First-principles data

Task: estimate the r2SCAN result for YGaN2 (R-3m).
Answer: CBM effective mass 0.43 m0

Q: What does PBEsol give for Al1 In1 N2 (P-6m2, No. 187)?
A: The CBM effective mass is 0.14 m0.